Calculated properties

We ran EAM (force field) on FePd2Cu (P4/mmm, no. 123) (uniaxially strained by -0.75% along [001]) and found that its lowest q = 0 optical phonon frequency ν_opt (minus sign if imaginary) is 102.7 cm⁻¹.

We ran GGA-PBEsol on AuIrS2 (R-3m, no. 166) and found that its lowest q = 0 optical phonon frequency ν_opt (minus sign if imaginary) is 78.48 cm⁻¹.

When Ga5P4As (I-4, no. 82) is calculated with r²SCAN, the lowest q = 0 optical phonon frequency ν_opt (minus sign if imaginary) is 110.6 cm⁻¹, the κl,avg (300 K) is 52.24 W/(m K), the lattice thermal conductivity κ⊥ (normal to c) at room temperature is 51.58 W/(m K), the κL along the c axis at room temperature is 53.56 W/(m K) and the κl,avg (300 K, no isotope scattering) is 54.63 W/(m K).

We ran GGA-PBEsol on TiTaMnNi (F-43m, no. 216) (+1% isotropic strain within the (001) plane) and found that its lowest q = 0 optical phonon frequency ν_opt (minus sign if imaginary) is 169.1 cm⁻¹.

We ran GGA-PBEsol on NaAgHgGeSSe3 (P1) and found that its lowest q = 0 optical phonon frequency ν_opt (minus sign if imaginary) is 25.38 cm⁻¹.

When Sc2Zn3Ge (R-3m, no. 166) is calculated with HSE, the lowest q = 0 optical phonon frequency ν_opt (minus sign if imaginary) is 82.29 cm⁻¹.

When SnGe6Si (P3m1, no. 156) (at 1 GPa) is calculated with GGA-PBEsol, the lowest q = 0 optical phonon frequency ν_opt (minus sign if imaginary) is 40.15 cm⁻¹.

We ran SG4 on Hg2SnSiAs4 (I-4) and found that its lowest q = 0 optical phonon frequency ν_opt (minus sign if imaginary) is 19.11 cm⁻¹.

We ran r²SCAN on HfGa5 (Cmmm) (on the lattice of HfAl5) and found that its lowest q = 0 optical phonon frequency ν_opt (minus sign if imaginary) is 51.62 cm⁻¹.

When Mg3Al3Sb3SO2 (Cm) (on the lattice of Cd3Al3Sb3SO2) is calculated with GGA-PBEsol, the lowest q = 0 optical phonon frequency ν_opt (minus sign if imaginary) is -34.82 cm⁻¹.

When WAl (P4/mmm, no. 123) (lattice fixed to that of TiAl) is calculated with SevenNet-0 (machine-learned potential), the lowest q = 0 optical phonon frequency ν_opt (minus sign if imaginary) is -37.30 cm⁻¹.

We ran GGA-PBEsol on TaVCu6Zn4 (I4/mmm, no. 139) (at 20 GPa) and found that its lowest q = 0 optical phonon frequency ν_opt (minus sign if imaginary) is 103.0 cm⁻¹.

We ran DFT-LDA on CsNbCl6 (R-3, no. 148) and found that its lowest q = 0 optical phonon frequency ν_opt (minus sign if imaginary) is 56.57 cm⁻¹.

We ran GGA-PBEsol on RbKLi2Se2 (P4mm, no. 99) (under biaxial strain of +3% in the (110) plane, other dimensions fixed) and found that its lowest q = 0 optical phonon frequency ν_opt (minus sign if imaginary) is 68.71 cm⁻¹, its direction-averaged optical dielectric constant is 4.123 and its long-wavelength refractive index n∞ averaged over polarisation directions is 2.030.

When LaSc3InN5 (Imm2, no. 44) is calculated with PET-OMAD-S (machine-learned potential), the lowest q = 0 optical phonon frequency ν_opt (minus sign if imaginary) is -67.13 cm⁻¹.

We ran GGA-PBEsol on Ca3Zn2Ga (P4/mmm, no. 123) and found that its lowest q = 0 optical phonon frequency ν_opt (minus sign if imaginary) is 85.55 cm⁻¹.